Computed values

Crystal; Case; Functional; Remark; Result
reaction SiHCl2* → SiCl2* + H* on Si-terminated ZrSi2(021) (axes c < a < b); -; harmonic transition-state theory on RPBE//rev-vdW-DF2; the barrier may be too low, as DFT didn't follow the whole path; "log10 of the forward rate constant in s⁻¹ (200 °C) 7.3; log10 of the forward rate constant in s⁻¹ (300 °C) 8.3; log10 of the forward rate constant in s⁻¹ (400 °C) 9.0; log10 of the backward rate constant in s⁻¹ (300 °C, per site at unit coverages) 4.7"
surface reaction C2H4* → CH2CH* + H* on the Si-terminated PtSi(011) surface (axes b < a < c); -; harmonic transition-state theory on r²SCAN+rVV10//rev-vdW-DF2; the same calculation in rev-vdW-DF2 missed its lab check on barriers; "log10 of the forward rate constant in s⁻¹ (200 °C) -4.3; log10 of the forward rate constant in s⁻¹ (300 °C) -1.3; log10 of the forward rate constant in s⁻¹ (400 °C) 0.9; log10 of the backward rate constant in s⁻¹ (300 °C, per site at unit coverages) 0.2; log10 of the reaction probability per collision from the gas (300 °C) -0.4"
surface reaction CH2C(O)CHC(CH)O(ads) + O(ads) → CH2C(O)CHC(C)O(ads) + OH(ads) on Rh(211); -; harmonic transition-state theory on optB88-vdW//rev-vdW-DF2; the same calculation in rev-vdW-DF2 missed its lab check on barriers; "log10 of the forward rate constant in s⁻¹ (200 °C, per site at unit coverages) -1.3; log10 of the forward rate constant in s⁻¹ (300 °C, per site at unit coverages) 1.2; log10 of the forward rate constant in s⁻¹ (400 °C, per site at unit coverages) 3.0; log10 of the backward rate constant in s⁻¹ (300 °C, per site at unit coverages) -2.0"
reaction Al(EtCp)* → Al* + (EtCp)* on Al/Ni-terminated NiAl(110); -; harmonic transition-state theory on RPBE//rev-vdW-DF2; -; "log10 of the forward rate constant in s⁻¹ (200 °C) -11.3; log10 of the forward rate constant in s⁻¹ (300 °C) -7.0; log10 of the forward rate constant in s⁻¹ (400 °C) -4.0; log10 of the backward rate constant in s⁻¹ (300 °C, per site at unit coverages) 10.2; log10 of the reaction probability per collision from the gas (300 °C) -11.0"
N2* dissociation to 2 N* on Co(0001); -; harmonic transition-state theory on RPBE//rev-vdW-DF2; -; "log10 of the forward rate constant in s⁻¹ (200 °C) -10.7; log10 of the forward rate constant in s⁻¹ (300 °C) -6.7; log10 of the forward rate constant in s⁻¹ (400 °C) -3.9; log10 of the backward rate constant in s⁻¹ (300 °C, per site at unit coverages) -3.7; log10 of the reaction probability per collision from the gas (300 °C) -21.3"
reaction Mo(CH3C(CH2)(CH3)N)((CH3)3CN)(N(CH3)2)2* → Mo((CH3)3CN)(N(CH3)2)2* + CH3C(CH2)(CH3)N* on Mo(111); -; harmonic transition-state theory on r²SCAN+rVV10//rev-vdW-DF2; "the same calculation in rev-vdW-DF2 missed its lab check on barriers; further bonds break past the saddle"; "log10 of the forward rate constant in s⁻¹ (200 °C) 10.2; log10 of the forward rate constant in s⁻¹ (300 °C) 10.7; log10 of the forward rate constant in s⁻¹ (400 °C) 11.1; log10 of the backward rate constant in s⁻¹ (300 °C, per site at unit coverages) -4.6"
surface reaction WF* + H* → W* + HF* on the Si-terminated tetragonal WSi2(112) surface; -; harmonic transition-state theory on RPBE//rev-vdW-DF2; a much lower path may exist; "log10 of the forward rate constant in s⁻¹ (200 °C, per site at unit coverages) -21.8; log10 of the forward rate constant in s⁻¹ (300 °C, per site at unit coverages) -15.7; log10 of the forward rate constant in s⁻¹ (400 °C, per site at unit coverages) -11.4; log10 of the backward rate constant in s⁻¹ (300 °C, per site at unit coverages) 6.0"
the reaction C2H5* → CH3CH* + H* on Ni/Si-terminated NiSi(111); -; harmonic transition-state theory on optB88-vdW//rev-vdW-DF2; "the same calculation in rev-vdW-DF2 missed its lab check on barriers; the barrier may be too low, as DFT didn't follow the whole path"; "log10 of the forward rate constant in s⁻¹ (200 °C) -1.3; log10 of the forward rate constant in s⁻¹ (300 °C) 1.1; log10 of the forward rate constant in s⁻¹ (400 °C) 2.9; log10 of the backward rate constant in s⁻¹ (300 °C, per site at unit coverages) 2.0"
the reaction Si2H6* + F* → SiH3SiH2* + HF* on Si-terminated C49-TiSi2(021) (axes a < c < b); -; harmonic transition-state theory on RPBE//rev-vdW-DF2; a lower path, on which other bonds change too, may exist; "log10 of the forward rate constant in s⁻¹ (200 °C, per site at unit coverages) -0.2; log10 of the forward rate constant in s⁻¹ (300 °C, per site at unit coverages) 2.1; log10 of the forward rate constant in s⁻¹ (400 °C, per site at unit coverages) 3.7; log10 of the backward rate constant in s⁻¹ (300 °C, per site at unit coverages) 5.2"
the reaction CH3CNHCH2* → CH3CNHCH* + H* on Ru(10-15); -; harmonic transition-state theory on rev-vdW-DF2; this method missed its lab check on barriers; "log10 of the forward rate constant in s⁻¹ (200 °C) 9.4; log10 of the forward rate constant in s⁻¹ (300 °C) 10.1; log10 of the forward rate constant in s⁻¹ (400 °C) 10.6; log10 of the backward rate constant in s⁻¹ (300 °C, per site at unit coverages) 6.3"
reaction Ti(CH3)(Cp)* → Ti(CH3)* + (Cp)* on N/Ti-terminated TiN(100); -; harmonic transition-state theory on optB88-vdW//rev-vdW-DF2; "the same calculation in rev-vdW-DF2 missed its lab check on barriers; only an estimate, as no saddle converged"; "log10 of the forward rate constant in s⁻¹ (200 °C) -12.0; log10 of the forward rate constant in s⁻¹ (300 °C) -7.5; log10 of the forward rate constant in s⁻¹ (400 °C) -4.4; log10 of the backward rate constant in s⁻¹ (300 °C, per site at unit coverages) 7.8"
formation of cyclo[CH2CH2CH2CHCH]* and H* from cyclo[CH2CH2CH2CH2CH]* on the Si termination of tetragonal MoSi2(112); -; harmonic transition-state theory on RPBE//rev-vdW-DF2; the barrier may be too low, as DFT didn't follow the whole path; "log10 of the forward rate constant in s⁻¹ (200 °C) -4.8; log10 of the forward rate constant in s⁻¹ (300 °C) -1.7; log10 of the forward rate constant in s⁻¹ (400 °C) 0.5; log10 of the backward rate constant in s⁻¹ (300 °C, per site at unit coverages) 1.3"
the reaction CH2CHCH2* → CH2CCH2* + H* on Cu(111); -; harmonic transition-state theory on optB88-vdW//rev-vdW-DF2; the same calculation in rev-vdW-DF2 missed its lab check on barriers; "log10 of the forward rate constant in s⁻¹ (200 °C) -2.9; log10 of the forward rate constant in s⁻¹ (300 °C) -0.1; log10 of the forward rate constant in s⁻¹ (400 °C) 1.9; log10 of the backward rate constant in s⁻¹ (300 °C, per site at unit coverages) 8.0"
surface reaction CHCHCHCHCH(ads) + O(ads) → CHCHCCHCH(ads) + OH(ads) on Ni(111); -; harmonic transition-state theory on rev-vdW-DF2; this method missed its lab check on barriers; "log10 of the forward rate constant in s⁻¹ (200 °C, per site at unit coverages) 2.1; log10 of the forward rate constant in s⁻¹ (300 °C, per site at unit coverages) 4.0; log10 of the forward rate constant in s⁻¹ (400 °C, per site at unit coverages) 5.4; log10 of the backward rate constant in s⁻¹ (300 °C, per site at unit coverages) 3.7"
reaction Ru(Me-amd)(CO)* → Ru(CO)* + Me-amd* on Ru/Si-terminated CsCl-type RuSi(110); Me-amd: N,N'-dimethylacetamidinate; harmonic transition-state theory on rev-vdW-DF2; this method missed its lab check on barriers; "log10 of the forward rate constant in s⁻¹ (200 °C) 3.8; log10 of the forward rate constant in s⁻¹ (300 °C) 5.3; log10 of the forward rate constant in s⁻¹ (400 °C) 6.4; log10 of the backward rate constant in s⁻¹ (300 °C, per site at unit coverages) 10.8"
AlH2(CH3)(ads) → AlH(CH3)(ads) + H(ads) on Al-terminated Al3Ti(110); -; harmonic transition-state theory on optB88-vdW//rev-vdW-DF2; the same calculation in rev-vdW-DF2 missed its lab check on barriers; "log10 of the forward rate constant in s⁻¹ (200 °C) 9.6; log10 of the forward rate constant in s⁻¹ (300 °C) 10.3; log10 of the forward rate constant in s⁻¹ (400 °C) 10.9; log10 of the backward rate constant in s⁻¹ (300 °C, per site at unit coverages) 10.7; log10 of the reaction probability per collision from the gas (300 °C) 0.0"
the reaction Hf(N(CH3)2)3N* → Hf(N(CH3)2)3* + N* on Hf/N-terminated HfN(100); -; harmonic transition-state theory on optB88-vdW//rev-vdW-DF2; "the same calculation in rev-vdW-DF2 missed its lab check on barriers; the program warned about an electronic state"; "log10 of the forward rate constant in s⁻¹ (200 °C) -18.6; log10 of the forward rate constant in s⁻¹ (300 °C) -13.2; log10 of the forward rate constant in s⁻¹ (400 °C) -9.4; log10 of the backward rate constant in s⁻¹ (300 °C, per site at unit coverages) 9.4"
surface reaction TiF2* + H* ⟶ TiF* + HF* on the Si/Ti-terminated Ti5Si3(0001) slab; -; harmonic transition-state theory on optB88-vdW//rev-vdW-DF2; "the same calculation in rev-vdW-DF2 missed its lab check on barriers; the program warned about an electronic state"; "log10 of the forward rate constant in s⁻¹ (200 °C, per site at unit coverages) -19.9; log10 of the forward rate constant in s⁻¹ (300 °C, per site at unit coverages) -14.0; log10 of the forward rate constant in s⁻¹ (400 °C, per site at unit coverages) -9.9; log10 of the backward rate constant in s⁻¹ (300 °C, per site at unit coverages) 12.9"
the reaction Ta(NH2)F* + H* → Ta(NH2)* + HF* on N-terminated ε-TaN(10-11); -; harmonic transition-state theory on optB88-vdW//rev-vdW-DF2; "the same calculation in rev-vdW-DF2 missed its lab check on barriers; freeing the products takes more than this barrier; a much lower path may exist; a reactant or product has no intact minimum"; "log10 of the forward rate constant in s⁻¹ (200 °C, per site at unit coverages) -22.4; log10 of the forward rate constant in s⁻¹ (300 °C, per site at unit coverages) -16.0; log10 of the forward rate constant in s⁻¹ (400 °C, per site at unit coverages) -11.5"
dissociation step cyclo[C(CH2CH3)(SiCl)CHCHCHCH]_ads → CpEt_ads + SiCl_ads on the NiSi2(111) slab terminated by Si; -; harmonic transition-state theory on RPBE//rev-vdW-DF2; no saddle, as the path falls straight to the products; "log10 of the forward rate constant in s⁻¹ (200 °C) 11.3; log10 of the forward rate constant in s⁻¹ (300 °C) 11.8; log10 of the forward rate constant in s⁻¹ (400 °C) 12.1; log10 of the backward rate constant in s⁻¹ (300 °C, per site at unit coverages) 9.5"
reaction Al(C2H5)* → Al* + C2H5* on Al/Sc-terminated Al3Sc(111) precovered with 13.8 Al per nm²; surface cell area 1.16 nm²; harmonic transition-state theory on r²SCAN+rVV10//rev-vdW-DF2; "the same calculation in rev-vdW-DF2 missed its lab check on clean surfaces' barriers; the saddle has no imaginary mode on a rigid slab"; "log10 of the forward rate constant in s⁻¹ (200 °C) 2.4; log10 of the forward rate constant in s⁻¹ (300 °C) 4.1; log10 of the forward rate constant in s⁻¹ (400 °C) 5.3; log10 of the backward rate constant in s⁻¹ (300 °C, per site at unit coverages) 7.5"
H scission step AlH2(N(CH3)2)* → AlH(N(CH3)2)* + H* on the Al/Rh termination of RhAl(110); -; harmonic transition-state theory on optB88-vdW//rev-vdW-DF2; the same calculation in rev-vdW-DF2 missed its lab check on barriers; "log10 of the forward rate constant in s⁻¹ (200 °C) 12.9; log10 of the forward rate constant in s⁻¹ (300 °C) 12.9; log10 of the forward rate constant in s⁻¹ (400 °C) 12.9; log10 of the backward rate constant in s⁻¹ (300 °C, per site at unit coverages) 12.0; log10 of the reaction probability per collision from the gas (300 °C) 0.0"
scission of SiCl2I2* into SiClI2* and Cl* on Si-terminated MnP-type RhSi(011) (cell axes ordered b < a < c); -; harmonic transition-state theory on r²SCAN+rVV10//rev-vdW-DF2; "the same calculation in rev-vdW-DF2 missed its lab check on barriers; a reactant or product has no intact minimum; further bonds break past the saddle"; "log10 of the forward rate constant in s⁻¹ (200 °C) 8.5; log10 of the forward rate constant in s⁻¹ (300 °C) 9.3; log10 of the forward rate constant in s⁻¹ (400 °C) 9.8; log10 of the reaction probability per collision from the gas (300 °C) -0.4"
Al(CH3)3Cl* -> Al(CH3)3* + Cl* on γ-TiAl(110) with Al termination; -; harmonic transition-state theory on rev-vdW-DF2; "this method missed its lab check on barriers; only an estimate, as no saddle converged"; "log10 of the forward rate constant in s⁻¹ (200 °C) 8.7; log10 of the forward rate constant in s⁻¹ (300 °C) 9.4; log10 of the forward rate constant in s⁻¹ (400 °C) 9.9; log10 of the backward rate constant in s⁻¹ (300 °C, per site at unit coverages) 7.6"